Formula  Space group  Case  Method  Remark  Result
ScInGaN3  C2  neutral Sc-on-In antisite (site 1 of 2), 36-atom cell, from the pure elements  DFT-PBEsol  -  formation enthalpy -4.38 eV
Th3P4-type hafnium(IV) nitride  -  Cr-on-Hf substitution (Cr_{Hf}), 1 in 12  r²SCAN+rVV10  -  substitutional energy 4.45 eV
In₅NP₂Sb₂  R3m  (112̄0) surface, 6.3 Å film  rev-vdW-DF2  doubtful: the cells may differ in a second way, such as a distortion that only some of them made, so their differences needn't come from the stated change  computed Eg (direct) 0.645 eV
InSb₃Se₆  P2₁/m  -  DFT-HSE06  -  computed VBM–CBM gap 0.84 eV
Hf₃Zr₂SSe₉  Cm  two-dimensional structure, 1 layer  r²SCAN+D3(BJ)  -  cleavage energy Ecl 0.34 J/m^2
rock-salt ScSe  Fm-3m  C substituting for Se, 1 in 16  DFT-r2SCAN  -  lattice constant a 5.432 Å; average distance from the dopant site to its 6 nearest neighbors 2.310 Å; volume change per atom -1.578 %
HfNb2C2  C2/m  Na substituting for Hf, 1 in 7  DFT (LDA)  doubtful: it includes the strain energy of another functional's geometry  substitutional energy 4.64 eV
CrAl  Imma  neutral Cr vacancy (V_{Cr}), 36-atom cell  DFT-PBEsol  doubtful  electronic DOS in a window of about ±0.4 eV centered on the Fermi energy 0.757 states/eV per atom; spin polarization around the Fermi energy -3.17 %; net spin magnetic moment per cell 2.411 μB; highest spin magnetic moment among all atomic sites 1.475 μB
RaAgPoF  P4/nmm  (100) surface, 7.0 Å film  N12  -  E_vac − E_CBM 2.23 eV
SrCa2Ir  Cmcm  -  DFT-PBEsol  -  lowest zone-center optical phonon frequency (negative if imaginary) 50.94 cm⁻¹
ZrTi4Fe5  P4/mmm  (110) surface, 8.4 Å film  HSEsol  -  workfunction 4.52 eV
CuCdAlS₃  Cm  neutral Al vacancy (V_{Al}), 36-atom cell  DFT-PBEsol  -  computed largest gap near EF 1.144 eV; computed gap between the highest occupied and lowest unoccupied levels 0.000 eV
CaAu6Ge2  P4/mmm  Zn substituting for Au (12-fold site), 1 in 24  DFT-HSE06  -  electronic DOS in a window of about ±0.4 eV centered on the Fermi energy 0.259 states/eV per atom
CaCu4P2  P42/mnm  -  DFT-r2SCAN  -  formation energy from the elements -0.51 eV/atom
Tl₂MnCl₂Br₄  I4/mmm  (101) surface, 5.7 Å film  SevenNet-0 (machine-learned potential)  -  surface energy σ 0.01 J/m^2
Ni2CuIn  I4/mmm  (100) surface, 7.7 Å film  MS1  -  electronic DOS in a window of about ±0.2 eV centered on the Fermi energy 0.635 states/eV per atom
BeP₂ (beryllium diphosphide)  C2/c  Pb-on-P substitution (Pb_{P}) (site 1 of 5), 1 in 16  HSE12s  -  computed largest gap near EF 0.382 eV; computed gap between the highest occupied and lowest unoccupied levels 0.000 eV
Sc₂Se  P3̄m1  I-on-Se substitution (I_{Se}), 1 in 9  DFT-r2SCAN  -  lattice constant a 3.649 Å; lattice constant c 6.033 Å; average distance from the dopant site to its 6 nearest neighbors 2.874 Å; volume change per atom 1.789 %
low-temperature orthorhombic lanthanum cuprate  -  Al-on-Cu substitution (Al_{Cu}), 1 in 4  optB88-vdW  -  electronic DOS in a window of about ±0.4 eV centered on the Fermi energy 0.086 states/eV per atom
Li2CaAg2As2  R-3m  (10-11) surface, 11.2 Å film  DFT (LDA)  -  ionization energy 3.86 eV
HgSe (mercury selenide)  Pnma  two-dimensional structure, 3 layers  r²SCAN+D3(BJ)  -  hole effective mass mh* harmonically averaged over directions 0.171 m_e
Mn₃Sn₂  R3̄m  -  DFT-PBEsol  not the ground state  electronic DOS in a window of about ±0.2 eV centered on the Fermi energy 1.084 states/eV per atom; spin polarization around the Fermi energy 38.94 %; arithmetic mean of the Voigt and Reuss shear moduli 50.29 GPa; Hill-averaged Young's modulus 132.3 GPa; single-crystal elastic constant C11 217.8 GPa; single-crystal elastic constant C12 102.2 GPa
CdInAlSe4  I-4  P substituting for Se, 1 in 20  r²SCAN+D3(BJ)  doubtful: it includes the strain energy of another functional's geometry  substitutional energy 2.07 eV
Sr₂Rh₃PtGa₄  P4̄m2  neutral Ga vacancy (V_{Ga}) (site 2 of 3), 30-atom cell  DFT-HSE06  -  electronic DOS in a window of about ±0.4 eV centered on the Fermi energy 0.288 states/eV per atom
Sb₂S₃ (antimony trisulfide)  -  two-dimensional structure  SOGGA  -  E_vac − E_CBM 4.00 eV
TaPd  P4/mmm  (110) surface, 9.8 Å film  DFT-HSE06  -  workfunction 4.17 eV
BaMgO2  P4/nmm  (100) surface, 9.8 Å film  PBEsol+D3  -  ionization energy 4.08 eV
Y₄Pd₂Ag  R3̄m  (101̄1) surface, 8.4 Å film  HISS  -  computed VBM–CBM gap 0.00 eV
MnP-type iridium monosilicide  Pnma  (010) surface, 6.5 Å film  DFT-r2SCAN  -  average nearest-neighbour interatomic distance 2.316 Å; height difference between the highest and lowest nuclei in the film 4.681 Å; minimum atomic pair distance r_min 2.307 Å
CaRhGe₃  I4mm  Cd-on-Ca substitution (Cd_{Ca}), 1 in 5  DFT-r2SCAN  -  electronic DOS in a window of about ±0.4 eV centered on the Fermi energy 0.356 states/eV per atom
MgPd14Sb  P4/mmm  Pt substituting for Pd (site 1 of 5), 1 in 28  DFT-HSE06  -  substitutional energy -0.01 eV
NaMgCuF₆  P312  (112̄0) surface, 7.7 Å film  DFT-r2SCAN  doubtful: the run may have ended in a false, metastable or unconverged electronic or spin state  total magnetic moment per atom 0.07 μ_B/atom